Computed values

Q: What does WC give for Ir$_{2}$Ru$_{4}$CrTi (space group Cmmm) (remark: doubtful: it includes the strain energy of another functional's geometry)?
A: The mixing energy relative to TiCrIr$_{6}$ and TiCrRu$_{6}$ in the P4/mmm structure is -33.46 meV atom⁻¹.

Q: What does revTPSS give for Ir$_{4}$Ru$_{2}$CrTi (space group P4/mmm) (remark: doubtful: it includes the strain energy of another functional's geometry)?
A: The mixing energy relative to TiCrIr$_{6}$ and TiCrRu$_{6}$ in the P4/mmm structure is -33.31 meV atom⁻¹.